Cu<sub>2</sub>NiWS<sub>6</sub> (space group P6<sub>3</sub>/mmc, hexagonal) / r2SCAN+rVV10 (remark: the magnetic order is undecided) / max. atomic moment: 1.08 μ_B / J<sub>s</sub>: 0.00 T / abs((N_↑ − N_↓)/(N_↑ + N_↓)) at E<sub>F</sub>: 0.00 %
CsFe12Si16O48 (space group P2) / r2SCAN+U+rVV10 / max. atomic moment: 3.91 μ_B / J<sub>s</sub>: 0.01 T / magnetic energy difference ΔE = E<sub>other</sub> − E<sub>FM</sub> (lowest-energy other order): -38 meV per magnetic atom
ZrTiO<sub>3</sub> (space group C2, monoclinic) / r2SCAN+U / max. atomic moment: 1.12 μ_B / J<sub>s</sub>: 0.00 T / magnetic energy difference ΔE = E<sub>other</sub> − E<sub>FM</sub> (lowest-energy other order): -81.9 meV per magnetic atom
InTaO (space group P4/nmm, tetragonal) / r2SCAN meta-GGA (remark: the magnetic order is undecided) / max. atomic moment: 0.33 μ_B / J<sub>s</sub>: 0.00 T / abs((N_↑ − N_↓)/(N_↑ + N_↓)) at E<sub>F</sub>: 0.00 % / magnetic energy difference ΔE = E<sub>other</sub> − E<sub>FM</sub> (lowest-energy other order): 0.0 meV per magnetic atom
VSbF8 (space group P1) / r2SCAN+rVV10 / max. atomic moment: 0.74 μ_B / J<sub>s</sub>: 0.00 T / magnetic energy difference ΔE = E<sub>other</sub> − E<sub>FM</sub> (lowest-energy other order): -6 meV per magnetic atom
GeRu<sub>2</sub>O<sub>5</sub> (space group Pmn2<sub>1</sub>, orthorhombic) / r2SCAN meta-GGA / max. atomic moment: 0.99 μ_B / J<sub>s</sub>: 0.05 T / abs((N_↑ − N_↓)/(N_↑ + N_↓)) at E<sub>F</sub>: 14 %
AuCrSnTe<sub>5</sub> (space group Cmmm, orthorhombic) / r2SCAN+rVV10 / max. atomic moment: 3.71 μ_B / J<sub>s</sub>: 0.00 T / abs((N_↑ − N_↓)/(N_↑ + N_↓)) at E<sub>F</sub>: 0.00 % / magnetic energy difference ΔE = E<sub>other</sub> − E<sub>FM</sub> (lowest-energy other order): -12 meV per magnetic atom
CuMg<sub>4</sub>V<sub>2</sub>O<sub>10</sub> (space group C2, monoclinic) / r2SCANh / max. atomic moment: 0.62 μ_B / J<sub>s</sub>: 0.00 T / magnetic energy difference ΔE = E<sub>other</sub> − E<sub>FM</sub> (lowest-energy other order): -87 meV per magnetic atom
Ni2Mo3Cl14 (space group C2/m) / r2SCAN+U+rVV10 / max. atomic moment: 2.12 μ_B / J<sub>s</sub>: 0.00 T / magnetic energy difference ΔE = E<sub>other</sub> − E<sub>FM</sub> (lowest-energy other order): -24 meV per magnetic atom
Li<sub>4</sub>V<sub>3</sub>Mo<sub>5</sub>N<sub>12</sub> (space group P321, trigonal) / r2SCAN meta-GGA (remark: the magnetic order is undecided) / max. atomic moment: 0.72 μ_B / J<sub>s</sub>: 0.07 T / abs((N_↑ − N_↓)/(N_↑ + N_↓)) at E<sub>F</sub>: 67 % / magnetic energy difference ΔE = E<sub>other</sub> − E<sub>FM</sub> (lowest-energy other order): 4 meV per magnetic atom
Mn<sub>9</sub>Pd<sub>9</sub>C<sub>2</sub> (space group P4<sub>2</sub>/m, tetragonal) / r2SCAN meta-GGA / max. atomic moment: 4.21 μ_B / J<sub>s</sub>: 0.00 T / abs((N_↑ − N_↓)/(N_↑ + N_↓)) at E<sub>F</sub>: 0.00 % / magnetic energy difference ΔE = E<sub>other</sub> − E<sub>FM</sub> (lowest-energy other order): -100 meV per magnetic atom
Lu<sub>2</sub>VO<sub>5</sub> (space group C2/m, monoclinic) / r2SCAN+U / max. atomic moment: 0.76 μ_B / J<sub>s</sub>: 0.00 T / magnetic energy difference ΔE = E<sub>other</sub> − E<sub>FM</sub> (lowest-energy other order): -36 meV per magnetic atom
Cr2NbO6 (space group P21/c) / r2SCAN+U (remark: the magnetic order is undecided) / max. atomic moment: 2.17 μ_B / J<sub>s</sub>: 0.62 T / abs((N_↑ − N_↓)/(N_↑ + N_↓)) at E<sub>F</sub>: 100 % / magnetic energy difference ΔE = E<sub>other</sub> − E<sub>FM</sub> (lowest-energy other order): 4 meV per magnetic atom
GaTi<sub>3</sub>O<sub>6</sub> (space group P-1, triclinic) / r2SCAN+U (remark: the magnetic order is undecided) / max. atomic moment: 0.55 μ_B / J<sub>s</sub>: 0.12 T / abs((N_↑ − N_↓)/(N_↑ + N_↓)) at E<sub>F</sub>: 72 % / magnetic energy difference ΔE = E<sub>other</sub> − E<sub>FM</sub> (lowest-energy other order): 1 meV per magnetic atom
CuSnOF<sub>7</sub> (space group P2<sub>1</sub>/c, monoclinic) / r2SCAN+rVV10 (remark: the magnetic order is undecided) / max. atomic moment: 1.12 μ_B / J<sub>s</sub>: 0.07 T / abs((N_↑ − N_↓)/(N_↑ + N_↓)) at E<sub>F</sub>: 81 % / magnetic energy difference ΔE = E<sub>other</sub> − E<sub>FM</sub> (lowest-energy other order): -45 meV per magnetic atom
BaIr<sub>2</sub>O<sub>5</sub> (space group Imma, orthorhombic) / r2SCANh / max. atomic moment: 0.73 μ_B / J<sub>s</sub>: 0.08 T
Mn<sub>8</sub>B (space group Fm-3m, cubic) / r2SCAN meta-GGA / max. atomic moment: 4.13 μ_B / J<sub>s</sub>: 0.93 T / abs((N_↑ − N_↓)/(N_↑ + N_↓)) at E<sub>F</sub>: 54 %
Ca<sub>4</sub>VO<sub>5</sub> (space group C2/m, monoclinic) / r2SCAN meta-GGA / max. atomic moment: 2.22 μ_B / J<sub>s</sub>: 0.00 T / magnetic energy difference ΔE = E<sub>other</sub> − E<sub>FM</sub> (lowest-energy other order): -72 meV per magnetic atom
Co2As (space group Pnma) / r2SCAN meta-GGA / max. atomic moment: 1.47 μ_B / J<sub>s</sub>: 0.00 T / abs((N_↑ − N_↓)/(N_↑ + N_↓)) at E<sub>F</sub>: 0.00 % / magnetic energy difference ΔE = E<sub>other</sub> − E<sub>FM</sub> (lowest-energy other order): -33 meV per magnetic atom
Cu<sub>3</sub>ZrO<sub>4</sub> (space group P1, triclinic) / r2SCAN meta-GGA / max. atomic moment: 0.60 μ_B / J<sub>s</sub>: 0.00 T / abs((N_↑ − N_↓)/(N_↑ + N_↓)) at E<sub>F</sub>: 0.00 % / magnetic energy difference ΔE = E<sub>other</sub> − E<sub>FM</sub> (lowest-energy other order): -36 meV per magnetic atom
MgAl<sub>4</sub>V<sub>3</sub>O<sub>4</sub>(BO<sub>3</sub>)<sub>4</sub> (space group Pm, monoclinic) / r2SCAN+U / max. atomic moment: 2.18 μ_B / J<sub>s</sub>: 0.00 T / magnetic energy difference ΔE = E<sub>other</sub> − E<sub>FM</sub> (lowest-energy other order): -103 meV per magnetic atom
W<sub>3</sub>O<sub>8</sub> (space group C2/m, monoclinic) / r2SCAN+U / max. atomic moment: 0.85 μ_B / J<sub>s</sub>: 0.00 T / magnetic energy difference ΔE = E<sub>other</sub> − E<sub>FM</sub> (lowest-energy other order): -30 meV per magnetic atom
YPdRuO5 (space group Pbam) / HSE06 hybrid DFT / max. atomic moment: 1.40 μ_B / J<sub>s</sub>: 0.00 T / magnetic energy difference ΔE = E<sub>other</sub> − E<sub>FM</sub> (lowest-energy other order): -48 meV per magnetic atom
Li<sub>2</sub>Mn(CO<sub>3</sub>)<sub>2</sub>(O<sub>2</sub>) (space group P-1, triclinic) / r2SCAN+U / max. atomic moment: 2.66 μ_B